Calculated properties

ordered Hg₀.₇₅Cd₀.₂₅S in #215, on the lattice of Pb3CdS4 by AM05 -> calculated bandgap energy 0.00 eV